Simulation summary

formula; symmetry; system; method; remark; result
HfSiO4; I41/amd; Cu on Hf's site, charge +1, spin 2, about C1 symmetry, nucleus: Si with 4 O at 1.60 to 1.71 Å, 4.11 Å from the atom with the most spin; PBEsol on HSE06 geometries; a lower, rearranged state exists; Voronoi spin population of the atom -0.005 electrons
alpha-Al2O3; R-3c; N on O's site next to Zr on Al's site, charge -1, spin 1/2, about C1 symmetry, nucleus: Zr with 1 N at 2.06 Å and 5 O at 2.07 to 2.22 Å, part of the defect and with the most spin; PBEsol on HSE06 geometries; -; Voronoi spin population of the atom 0.643 electrons
alpha-quartz SiO2; P3221; S on O's site next to Sn on Si's site, charge +3, spin 1/2, about C1 symmetry, nucleus: Sn with 3 O at 1.91 to 2.24 Å and 1 Si at 2.62 Å, part of the defect, 3.54 Å from the atom with the most spin; DD-PBE0 on HSE06 geometries; -; Voronoi spin population of the atom 0.001 electrons
4H-SiC; -; F-Mg pair (Fᵢ–Mg_Si), 4H polytype, charge +1, spin 1, on the quasi-cubic site of Si, about Cs symmetry, nucleus: Si with 4 C at 1.85 to 1.89 Å, 1.85 Å from the atom with the most spin, mean of 2 alike, the higher in isotropic coupling's size of 2 such; HSE06 hybrid DFT; -; "Voronoi spin population of the atom 0.000 electrons; atomic s spin population ρ_s (PAW sphere) -0.003 electrons; p-orbital spin population in the atom's PAW sphere -0.007 electrons; N_d↑ − N_d↓ in the atom's PAW sphere 0.008 electrons"
beta-Si3N4; P63/m; Mg on Si's site next to Si on N's site, charge 0, spin 1/2, on the N site with 3 Si at a mean 1.73 Å, about Cs symmetry, nucleus: Si with 3 N at 1.74 to 1.77 Å and 1 Mg at 2.45 Å, 3.11 Å from the atom with the most spin; DD-PBE0 on HSE06 geometries; -; Voronoi spin population of the atom 0.261 electrons
diamond cubic Si; Fd-3m; Ga on Si's site next to interstitial Cr, charge 0, spin 5/2, about C3v symmetry, nucleus: Si with 4 Si at 2.36 Å, 4.53 Å from the atom with the most spin, mean of 3 alike; PBEsol on HSE06 geometries; -; Voronoi spin population of the atom 0.011 electrons
ZrHfO₄; Pc, monoclinic; W-Sr pair (W_Hf–Sr_Hf), polar orthorhombic phase, Hf and Zr in alternate (001) planes, charge +1, spin 1/2, about C1 symmetry, nucleus: W with 7 O at 1.77 to 2.30 Å, part of the defect, 3.77 Å from the atom with the most spin; DD-PBE0 on HSE06 geometries; this charge is never the stable one; Voronoi spin population of the atom -0.001 electrons
zircon (ZrSiO₄); -; vacancy-La pair (V_O–La_Zr), charge +2, spin 1/2, about C1 symmetry, nucleus: La with 7 O at 2.28 to 2.44 Å, part of the defect, 4.85 Å from the atom with the most spin; PBEsol on HSE06 geometries; the defect's images may have set the spin's place; Voronoi spin population of the atom 0.007 electrons
monoclinic ZrO2; P21/c; Co on Zr's site, charge -1, spin 2, about C1 symmetry, nucleus: Co with 5 O at 1.89 to 2.30 Å, part of the defect and with the most spin; HSE06 hybrid DFT; -; "Voronoi spin population of the atom 3.204 electrons; atomic s spin population ρ_s (PAW sphere) 0.002 electrons; p-orbital spin population in the atom's PAW sphere 0.019 electrons; N_d↑ − N_d↓ in the atom's PAW sphere 3.149 electrons"
monoclinic HfO₂; -; Nb substitutional on Hf (Nb_Hf), charge 0, spin 1/2, about C1 symmetry, nucleus: Hf with 7 O at 2.04 to 2.24 Å, 3.41 Å from the atom with the most spin; HSE06 hybrid DFT; -; "Voronoi spin population of the atom 0.006 electrons; atomic s spin population ρ_s (PAW sphere) 0.001 electrons; N_d↑ − N_d↓ in the atom's PAW sphere 0.005 electrons"
cubic GaP; -; Mg-Cd pair (Mg_Ga–Cd_Ga), charge -1, spin 1/2, about Cs symmetry, nucleus: P with 3 Ga at 2.33 to 2.35 Å and 1 Mg at 2.48 Å, 3.89 Å from the atom with the most spin; PBEsol on HSE06 geometries; -; Voronoi spin population of the atom 0.067 electrons
rock salt MgO; -; Pt substitutional on Mg (Pt_Mg), charge -1, spin 1/2, about D4h symmetry, nucleus: Pt with 6 O at 2.24 to 2.45 Å, part of the defect and with the most spin; PBEsol on HSE06 geometries; -; Voronoi spin population of the atom 0.690 electrons
wurtzite GaN; P63mc; Cd on Ga's site next to interstitial Ga, charge +1, spin 1/2, about Cs symmetry, nucleus: Cd with 3 N at 2.05 to 2.21 Å and 1 Ga at 2.43 Å, part of the defect, 2.43 Å from the atom with the most spin; HSE06 hybrid DFT; this charge is never the stable one; "Voronoi spin population of the atom 0.018 electrons; atomic s spin population ρ_s (PAW sphere) -0.001 electrons; p-orbital spin population in the atom's PAW sphere -0.002 electrons; N_d↑ − N_d↓ in the atom's PAW sphere 0.016 electrons; f-projected spin magnetization within the atom's PAW sphere 0.006 electrons"
hexagonal La2O3; P-3m1; Co on La's site, charge +3, spin 5/2, about Cs symmetry, nucleus: La with 7 O at 2.34 to 2.72 Å, 3.99 Å from the atom with the most spin, mean of 2 alike; r²SCAN on HSE06 geometries; a lower, rearranged state exists; Voronoi spin population of the atom 0.006 electrons
wurtzite AlN; -; vacancy-Zr pair (V_Al–Zr_Al), charge +1, spin 3/2, about Cs symmetry, nucleus: Al with 4 N at 1.87 to 1.88 Å, 1.87 Å from the atom with the most spin, mean of 2 alike; DD-PBE0 on HSE06 geometries; the ground state is unsure; Voronoi spin population of the atom 0.001 electrons
beta-Ga2O3; C2/m; Ti on Ga's site, charge 0, spin 1/2, on the Ga site with 6 O at a mean 2.00 Å, about Cs symmetry, nucleus: Ti with 6 O at 1.96 to 2.14 Å, part of the defect and with the most spin; PBEsol on HSE06 geometries; -; Voronoi spin population of the atom 0.656 electrons